First-principles data

1. HfCoNiSi2 (I-4m2): PET-OMat-S (machine-learned potential) average volume per atom 13.4 Å3/atom
2. silica (SiO$_{2}$) (Fd$\bar{3}$m), under uniaxial strain of +3.6% in the [001] direction, other dimensions fixed: Vashishta (force field) strain energy per atom 4.450 meV atom⁻¹, uniaxial stress σ (positive in tension) 2.248 GPa
3. LaSr$_{4}$ (R$\bar{3}$m): PET-OMAD-S (machine-learned potential) arithmetic mean of the Voigt and Reuss shear moduli 6.84 GPa, Young's modulus E in the Hill approximation 17.69 GPa, elastic stiffness coefficient c$_{11}$ 28.93 GPa, elastic stiffness coefficient c$_{12}$ 10.74 GPa, elastic stiffness coefficient c$_{13}$ 4.56 GPa, elastic stiffness coefficient c$_{33}$ 30.88 GPa
4. Ag$_{2}$S$_{3}$Sb$_{2}$Te$_{3}$ (Cm): MACE-MPA-0 (machine-learned potential) (remark: without LO-TO splitting) top zone-centre optical mode 311 1/cm
5. HgMg$_{2}$Pt (P6$_{3}$/mmc): PBEsol electronic density of states near the Fermi level (within about 0.2 eV) 0.450 states/eV per atom
6. CTaW (P3m1): PBEsol in-plane ρλ product 11.62 10⁻¹⁶ Ω m², ρλ along the c-axis 9.931 10⁻¹⁶ Ω m²
7. zinc blende aluminum phosphide (F$\bar{4}$3m): GFN1-xTB (tight binding) (remark: without LO-TO splitting) top zone-centre optical mode 369 1/cm [observed: zone-centre TO phonon = 54.5 meV (zincblende)]
8. CuSbSr (P6$_{3}$/mmc), +3% (0001) biaxial strain: r2SCAN out-of-plane strain normal to (0001) -2.000 %